Computed values

Formula  Case  Method  Remark  ⁷¹Ga NMR quadrupolar coupling parameter C_Q [MHz]
amorphous Ga-Zn oxide (Ga:Zn = 5:1)  Ga atom (bonded to 5 O at 1.85 to 2.02 Å), defect-free, quenched sample 4  HSE06 on r2SCAN geometries  such values missed their lab check; a learned potential made the glass; the sign means little, as η is near 1  12.0
amorphous oxide with a metal composition of In:Ga:Zn = 1:4:1  Ga atom (bonded to 5 O; 3.82 Å from the defect) at an O vacancy holding one H (charge -1; as H on metal; the missing O was bonded to 1 In, 1 Ga and 1 Zn; nearest metals Ga at 1.5 Å, In at 1.8 Å, Zn at 2.3 Å, In at 3.4 Å and Ga at 3.6 Å)  LAK on r2SCAN geometries  such values missed their lab check; a learned potential made the glass; metals trap two of the electrons, and in HSE06 such forms are almost never as stable as charge +1  -14.1